DFT results

harmonic transition-state theory on RPBE//rev-vdW-DF2 run on reaction Mo((CH3)3CN)2(N(CH3)2)2* → Mo((CH3)3CN)2(CH3NCH2)(N(CH3)2)* + H* on Si-terminated Mo3Si(110) finished: log10 of the site-normalized backward rate constant in s⁻¹ at unit coverages, 300 °C = 9.1, log10 of the reaction probability per gas-surface collision at 300 °C = -20.2
harmonic transition-state theory on RPBE//rev-vdW-DF2 run on loss of one H atom from adsorbed Rh(CH2CHCH2)3 to the Rh(111) surface, leaving Rh(CH2CHCH2)2(CH2CHCH)* and H*, at a CH2CHCH2 precoverage of 3.2 per nm², slab area 1.57 × 10⁻¹⁴ cm² per cell (remark: may be too fast, as any rise to the separated fragments isn't counted) finished: log10 γ (reaction probability per gas-phase collision with the surface, no blocking by the layer, 300 °C) = -31.7
DFT (PBEsol) run on rock-salt-structured MgO with Mg-site Be substitution (4 in 16 f.u.), one quasi-random cell, (001) film at +2% biaxial strain, space group P1, pseudocubic axes a ≤ b, single domain at 0 K and fixed strain (remark: not checked against measurements; r2SCAN+rVV10 misses the rise in permittivity seen in real (Be,Mg)O films) finished: through-thickness large-signal dielectric constant κ for a ±1 MV/cm field swing = 9.24, field-induced polarization perpendicular to the film at 1 MV/cm = 0.73 μC/cm², electrostatic energy density stored at 1 MV/cm along the film normal = 0.36 J/cm³
ωB97M-V//r2SCAN+rVV10 run on GaMe3 adsorbed on α-cristobalite SiO2(101) with 4.9 single silanols per nm², non-dissociative adsorption, θ = 0.61 nm⁻² (remark: the same calculation in r2SCAN+rVV10 missed its lab check) finished: binding energy to the surface (negative if bound) = -0.79 eV
harmonic transition-state theory on optB88-vdW//rev-vdW-DF2 run on reaction Ir(EtCp)(CO)2* + H* → Ir(CO)2* + EtCpH* on Ir(111), EtCpH: 1-ethylcyclopentadiene (remark: the same calculation in rev-vdW-DF2 missed its lab check on barriers; the saddle is only one stage's, and another may be higher; DFT didn't follow the whole path) finished: common logarithm of the rate constant of the forward reaction in s⁻¹ per site, at 200 °C and unit coverages = -4.0, common logarithm of the rate constant of the forward reaction in s⁻¹ per site, at 300 °C and unit coverages = -1.2, common logarithm of the rate constant of the forward reaction in s⁻¹ per site, at 400 °C and unit coverages = 0.8, log10 of the site-normalized backward rate constant in s⁻¹ at unit coverages, 300 °C = 0.4
DFT (PBEsol) run on LaAg2In in Fm-3m, no. 225, crystal structure from r2SCAN (remark: the lattice has imaginary phonons at 295 K in one or more functionals) finished: average carrier speed at the Fermi level = 6.54 ×10⁵ m/s
r2SCAN meta-GGA run on substitutional nitrogen impurity (N_O) in amorphous In-Ga-Zn-O of composition In:Ga:Zn = 1:4:1, site mean (remark: a learned potential made the glass; not checked against measurements, and a related check on crystals missed; the RPA puts such levels lower in energy) finished: (+1/-1) transition level below the conduction band = 0.88 eV
RPBE run on B20 CoSi in P213, Ge on Si's site (remark: a doubtful electronic state; not checked against measurements) finished: minimum principal component of the elastic dipole tensor (positive = expansive) = 3.7 eV, intermediate eigenvalue of the elastic dipole tensor (positive for lattice expansion) = 3.7 eV, highest principal component of the elastic dipole tensor, P_max (positive for expansion of the host) = 4.9 eV
scalar-relativistic CCSD(T) run on isolated neutral Re–Bi atom pair, lowest electronic state found, relative to the separated-atom limit (remark: not checked against measurements; lacks spin-orbit coupling, which matters here) finished: E_int at R = 1.2 Å = 157.8 eV, E_int at R = 1.3 Å = 104.5 eV, E_int at R = 1.4 Å = 69.70 eV, E_int at R = 1.5 Å = 46.91 eV, E_int at R = 1.6 Å = 30.84 eV, E_int at R = 1.8 Å = 11.93 eV
r2SCAN+rVV10//rev-vdW-DF2 run on SiBrI3* → SiBrI2* + I* on Si-terminated TiSi(210) (b < c < a) (remark: the same calculation in rev-vdW-DF2 missed its lab check; it probably has a faster way to split; further bonds break past the saddle) finished: TS energy vs. gas-phase reactant = -2.05 eV
unimolecular rate theory on ωB97M(2)//PBE0-D3(BJ) run on gaseous cyclo[C(CHCH2)CHCHCHCHCH], 10 Pa in N2 diluent (100 Pa) (remark: the same calculation in ωB97M-V missed its lab check on main-group rates; faster routes may be missing) finished: log10 of an upper bound on the total one-step unimolecular decomposition rate in s⁻¹ at 100 °C = -43.9, log10 of an upper bound on the total one-step unimolecular decomposition rate in s⁻¹ at 200 °C = -31.0, log10 of an upper bound on the total one-step unimolecular decomposition rate in s⁻¹ at 300 °C = -22.6, log10 of an upper bound on the total one-step unimolecular decomposition rate in s⁻¹ at 400 °C = -16.7
r2SCAN meta-GGA run on TaSi2 in P6222, Ru on Ta's site (remark: not checked against measurements) finished: defect formation energy of dissolved Ru, chemical potentials fixed by bulk Ru and bulk Ta = 0.77 eV
RPBE run on N(ads) on bare Ni(111), atomic adsorption, areal density of adsorbates: 1.20 nm⁻² (remark: the same calculation in r2SCAN+rVV10 missed its lab check) finished: binding energy to the surface (negative if bound) = -4.94 eV, energy of adsorption from half an isolated N2 molecule = 0.12 eV
HSE06 on r2SCAN geometries run on a-InGaZnO (In:Ga:Zn = 1:2:1), O atom (bonded to 2 In, 1 Ga and 1 Zn at 1.92 to 2.22 Å), quenched structure 3, no defects (remark: such values missed their lab check; a learned potential made the glass) finished: nuclear quadrupole coupling constant C_Q of ¹⁷O = 1.39 MHz
TASK run on interstitial H near the interface of amorphous Al2O3 on amorphous InGa3Zn2O8, 0.6 Å into the amorphous InGa3Zn2O8 from interface 1, bonded to 1 O at charge +1, bonded to 1 Zn at charge -1 (remark: one site in one model; shallow levels aren't counted; its depth differs with its charge) finished: stable charge state q for any EF in the a-InGa3Zn2O8 gap = 1 e
ωB97M-V//r2SCAN+rVV10 run on non-crystalline Si3N4 with 4.3 surface NH2 and 4.3 surface NH per square nanometer, reaction N-H* + HfCl4 → N-HfCl3* + HCl at a full inhibitor layer of butyltrihydroxysilane (bound by Si(nBu)(OH)3 + NH2* → SiC4H11O3* + NH3; 3.4 per nm²), less one molecule per cell,, 1.16 nm² of surface per supercell (remark: not checked against measurements; its edge-sharing tetrahedra may be unusually reactive; one patch of a glass that a learned potential made; the reference layer relaxed to a lower form; the slab has a lower form) finished: ΔEr for forming the adsorbed products from the non-interacting reactants = -0.14 eV
HSE06 hybrid DFT run on cubic boron monophosphide, point defect As_i, in the q = -1 charge state (remark: from a small supercell, whose images affect the defect strongly) finished: nearest-neighbor As–B distance = 1.94 Å, spring constant for stretching between arsenic and the closest boron atom = 15.8 eV/Å², d(As–B) for the 2nd closest B atom = 1.98 Å, As–B stretching force constant for the 2nd nearest B atom = 13.0 eV/Å², nearest-neighbor As–P distance = 2.07 Å, spring constant for stretching between arsenic and the closest phosphorus atom = 23.4 eV/Å²
r2SCAN meta-GGA run on O vacancy holding two H in amorphous In-Zn oxide (In:Zn = 2:1), site mean (remark: a learned potential made the glass; not checked against measurements; in r2SCAN it would probably ionise first at some sites) finished: smallest activation energy for an elementary H jump between metal cations, charge state 0 = 0.85 eV
r2SCAN on HSE06 geometries run on AlN (aluminium nitride), point defect P_N, charge +1, spin 1/2, about C3v symmetry, nucleus: Al with 4 N at 1.88 to 1.90 Å, 3.63 Å from the atom with the most spin, mean of 6 alike finished: ²⁷Al nuclear quadrupole coupling constant (NQCC) = -1.96 MHz, local spin population from Voronoi analysis = -0.001 electrons
PBE0-D3(BJ)/SMD//B3LYP-D4 with no outer waters and a literature proton hydration energy run on acid ionization reaction C4H6NO4⁻(aq) ⇌ H⁺(aq) + C4H5NO4²⁻(aq), ligand, in any protonation state: iminodiacetate (remark: the same calculation in ωB97M-V/SMD missed its lab check; the method's mean absolute error on like measurements is 3.8 log units) finished: pKa (25 °C) = 13.4
transition-state theory on rev-vdW-DF2//r2SCAN+rVV10 run on amorphous TiO2 film surface with an areal OH density of 4.1/nm², reaction O-H* + Ru(C6H6)(chd) → O-Ru(chd)(C6H6·H)* (Ru(C6H6)(chd) = (benzene)(1,3-cyclohexadiene)ruthenium), 1.46 nm² surface unit cell, gas-phase pressure of 10 Pa (remark: this method missed its lab check on sticking probabilities; a lower path may exist; one patch of a glass that a learned potential made; the product can fall back, so it assumes a further step that takes 1 s; with estimated vibrations) finished: log10(r_net / s⁻¹) per site at 150 °C, competing reactions neglected = -7.3, log10(r_net / s⁻¹) per site at 250 °C, competing reactions neglected = -8.8, log10(r_net / s⁻¹) per site at 350 °C, competing reactions neglected = -9.9, log10(r_net / s⁻¹) per site at 450 °C, competing reactions neglected = -10.7
transition-state theory on optB88-vdW//r2SCAN+rVV10 run on bare ruthenium(0001), reaction Hf(OtBu)4 → C16H35HfO4* + H* (by C-H scission; Hf(OtBu)4 = tetrakis(tert-butoxo)hafnium) at a full inhibitor layer of ethanol (bound by EtOH → C2H5O* + ½ H2; 5.7 per nm²), less one molecule per cell,, 1.57 nm² surface unit cell, gas-phase pressure of 10 Pa (remark: not checked against measurements; an unconfirmed saddle; the inhibitors move aside, over an unknown barrier; with estimated vibrations) finished: kB T² d ln k/dT for the reaction from the adsorbed state at 250 °C = 1.05 eV, log10 of the surface reaction rate constant relative to the adsorbed state, k in s⁻¹, T = 250 °C = 1.2, log10 of the back-reaction rate constant in s⁻¹ at 250 °C = 6.6, log10 of the reaction probability at 250 °C = -9.4
DD-PBE0 on HSE06 geometries run on Si (elemental silicon), C_i–O_i complex, charge +1, spin 1/2, about Cs symmetry, nucleus: Si with 4 Si at 2.33 to 2.36 Å, 5.15 Å from the atom with the most spin, mean of 2 alike (remark: sensitive to the k-mesh; the isotropic part lacks core polarization) finished: A_iso(²⁹Si) = -12.1 MHz, ²⁹Si dipolar hyperfine coupling T (A∥ = a_iso + 2T) = -2.03 MHz
r2SCAN with semicore states run on a-InGaZnO (In:Ga:Zn = 2:3:1), In atom (bonded to 6 O at 2.09 to 2.25 Å), quenched structure 2, no defects (remark: such values missed their lab check, which had only other elements; a learned potential made the glass) finished: nuclear quadrupole interaction constant C_Q(¹¹⁵In) = 212 MHz